DFT results

r2SCAN+rVV10 predicts that an adsorbed magnesium cluster of 3 atoms on single-layer MoTe₂ (lowest-energy 3D or upright configuration) (remark: the program warned about an electronic state) has a shortest Mg-Mg distance within the cluster of 2.98 Å, a shortest distance to a surface Te atom of 2.97 Å, a net Hirshfeld spin moment on the cluster of 0.7 μB and an adhesion energy against the free cluster frozen in this shape (positive if bound) of 0.95 eV.